{"compound": "Zr₃Y (10-11) surface", "space_group": "P6₃/mmc, no. 194", "system": "7.7 Å film", "method": "MGGAC", "computed energy band gap [eV]": 0.00}
{"compound": "MgI₂", "space_group": "P3m1, no. 156", "system": "sheet, 4 layers", "method": "evGW0@r2SCAN", "computed energy band gap [eV]": 5.86}
{"compound": "SiGeC3", "space_group": "Cm", "method": "HSE06", "computed energy band gap [eV]": 1.13}
{"compound": "Ca₅As₄P₄", "space_group": "C2/m, no. 12", "method": "HSE06", "computed energy band gap [eV]": 1.70}
{"compound": "Co₂MgB₂ (100) surface", "space_group": "I4/mmm, no. 139", "system": "3.4 Å film", "method": "LDA", "computed energy band gap [eV]": 0.00}
{"compound": "Si₃Ge₂Sn (100) surface", "space_group": "I-4m2, no. 119", "system": "8.0 Å film, hydrogen-capped", "method": "HISS", "computed energy band gap [eV]": 1.67}
{"compound": "CuPd₃Fe (100) surface", "space_group": "Cmcm, no. 63", "system": "5.8 Å film", "method": "r2SCAN+rVV10", "computed energy band gap [eV]": 0.00}
{"compound": "Fe2Co2Ge", "system": "(0001) film, about 12 Å thick (on the ordered crystal's own axes), with Ni for the outermost Fe", "method": "PBEsol+DMFT", "computed energy band gap [eV]": 0.00}